DFT results

formula  symmetry  case  functional  remark  total magnetic moment per cell [μB]  largest local magnetic moment (spin contribution) [μB]
GaInPSb  R3m  neutral Sb-site vacancy (next to 1 Ga and 3 In), 32-atom simulation cell  r2SCAN  doubtful  0.333  0.022